Computed values

At the AM05 level, the HfSbTe(1 0 0) surface (Immm) (5.8 Å slab) (remark: doubtful) shows a density of states within about 0.2 eV of the Fermi level of 0.432 states/eV per atom.